Relaxed structures from a DFT study of Mn on Ti's site in SrTiO3 (I4/mcm)

They can include metastable forms, forms that only their symmetry keeps from distorting, and reference structures, such as a clean host or a free molecule. Many lattices were held, and may come from another functional. Learned potentials proposed many of the starting structures, and made any amorphous part.

A supercell with the defect (1 Mn, 78 O, 26 Sr and 25 Ti atoms, charge -2, net moment 5 μB), relaxed in HSE06:
130
Lattice="11.0356 -5.5178 0 8.2767 8.2767 3.913 -2.7588 2.759 11.7386" pbc="T T T"
Mn -0.001 0 0
O 8.31 -2.706 1.942
O 5.454 -0.027 1.949
O 11.001 -0.034 1.938
Sr 11.037 -2.758 1.963
Sr 2.766 -0.003 1.969
Sr 8.273 -0.003 1.97
O 2.838 2.829 1.959
Sr 5.532 2.76 1.96
O 12.3 1.48 3.832
O 6.67 6.949 3.82
Ti 8.256 -2.754 3.948
O 9.765 -1.492 3.943
O 6.984 -1.291 3.891
O 12.515 -1.3 3.894
Ti 5.519 0.032 3.929
Ti 11.009 0.017 3.934
O 4.02 1.25 3.913
O 9.54 1.23 3.917
O 15.027 1.211 3.922
O 1.28 1.458 3.865
O 6.788 1.456 3.857
Ti 2.782 2.8 3.921
Ti 8.289 2.799 3.914
Ti 13.764 2.773 3.919
O 7.015 4.211 3.904
O 12.56 4.211 3.904
Ti 5.509 5.574 3.912
Ti 11.013 5.552 3.89
O 9.579 6.642 3.935
O 9.555 -4.243 3.951
O 4.235 -1.497 3.96
O 4.232 3.98 4.002
O 9.793 3.954 3.966
O 15.294 4.017 3.953
O 8.219 -2.781 5.823
O 11.11 0.043 5.84
Sr 11.034 -2.749 5.865
Sr 2.76 0.011 5.873
O 5.55 0.038 5.85
Sr 8.252 0.007 5.875
Sr 13.786 0.006 5.881
O 2.694 2.712 5.873
O 8.237 2.715 5.865
O 13.77 2.705 5.856
Sr 5.532 2.769 5.883
Sr 11.039 2.763 5.885
Sr 16.551 2.766 5.882
O 5.57 5.531 5.885
Sr 8.276 5.534 5.881
O 11.108 5.509 5.887
Sr 13.794 5.526 5.876
O 8.195 8.192 5.991
O 9.591 -1.269 7.698
O 15.094 4.222 7.735
O 6.803 -1.455 7.803
Ti 5.502 -0.008 7.847
Ti 11.008 -0.015 7.841
O 4.225 1.478 7.796
O 9.758 1.467 7.803
O 15.282 1.456 7.814
Ti 2.768 2.773 7.826
Ti 8.268 2.767 7.833
Ti 13.768 2.76 7.842
O 1.289 4.046 7.823
O 6.812 4.032 7.834
O 12.342 4.021 7.842
O 4.042 4.213 7.777
O 9.572 4.213 7.773
Ti 11.037 5.545 7.814
Ti 5.532 5.551 7.825
O 9.766 6.959 7.846
Ti 8.279 8.316 7.794
Ti 8.254 -2.778 7.859
O 1.472 1.283 7.904
O 6.994 1.289 7.867
O 12.526 1.289 7.862
O 6.976 6.771 7.943
O 8.372 -2.688 9.659
Sr 2.753 -0.006 9.779
O 5.451 0.001 9.753
Sr 8.272 -0.009 9.78
O 10.995 -0.026 9.752
Sr 0.001 2.759 9.772
O 2.793 2.8 9.779
Sr 5.507 2.76 9.774
O 8.328 2.787 9.771
Sr 11.013 2.755 9.777
O 13.875 2.793 9.763
Sr 2.763 5.518 9.78
O 5.457 5.46 9.796
Sr 8.294 5.518 9.784
O 11.021 5.463 9.788
Sr 13.783 5.515 9.787
Sr 5.512 8.275 9.791
O 8.346 8.283 9.822
O 12.336 1.522 11.635
O 6.972 -1.132 11.709
O 3.998 1.299 11.737
O 9.552 1.296 11.735
O 1.262 1.494 11.689
O 6.769 1.553 11.674
Ti 2.782 2.747 11.747
Ti 13.757 2.734 11.748
O 12.548 4.248 11.731
O 1.533 4.293 11.719
O 7.025 4.272 11.724
Ti 5.529 5.512 11.731
Ti 11.016 5.501 11.735
O 4.058 6.804 11.746
O 6.802 6.995 11.7
O 12.335 6.999 11.679
Ti 8.279 8.293 11.707
O 7.011 9.746 11.694
Ti 11.035 -0.05 11.758
Ti 5.536 -0.035 11.769
Ti 8.253 2.729 11.751
O 4.26 4.029 11.805
O 15.285 4.05 11.779
O -1.147 4.078 11.819
O 9.775 4.05 11.782
O 9.587 6.793 11.753
O 13.726 2.674 13.68
Sr 11.014 2.76 13.692
O 5.564 5.536 13.7
Sr 8.272 5.525 13.68
O 11.111 5.533 13.69
Sr 13.78 5.526 13.686
O 8.253 8.215 13.702
Sr 5.511 8.28 13.688
